First-principles data

1. FeIr intermetallic (Pm-3m): r²SCAN cell volume per atom 13 Å³/atom